DFT results

K2 S4 Sb1 Y1 (P2/m), neutral Sb-on-S antisite defect (Sb_S) (next to 2 Sb and 1 Y), 32-atom cell
functional: ωB97X
remark: doubtful
computed HOMO-LUMO gap: 4.464 eV

zinc blende Si₀.₅Ge₀.₅, Nb dopant on a Si site (Nb_Si), 1 in 27
functional: vdW-DF-cx
computed HOMO-LUMO gap: 0.000 eV

ordered Hg₀.₃₇₅Zn₀.₆₂₅S₀.₅Te₀.₅ (Pm), Sb dopant on a Te site (Sb_Te) (site 4 of 4), 1 in 8
functional: SOGGA
computed HOMO-LUMO gap: 0.000 eV

N8 Sc7 Y1 (Fm3̄m), neutral Y-on-Sc antisite defect (Y_Sc) (site 2 of 2), 32-atom cell
functional: BEEF-vdW
computed HOMO-LUMO gap: 0.056 eV